AuBe5-type ZrNi₅, -1.6% biaxial strain in the (111) plane by EAM (force field) -> energy relative to the unstrained cell 5.336 meV/atom, mean in-plane stress, positive in tension -4.569 GPa
WSeTe [P63mc] by PBE+D3(BJ) -> volume 21.9 Å³ per atom
SbAsTa2O8 [P1] by PET-OMat-S (machine-learned potential) -> volume 13.7 Å³ per atom
MgB₂ZrO₆ [R3̄] by HSE06@PBE -> calculated smallest direct gap 6.476 eV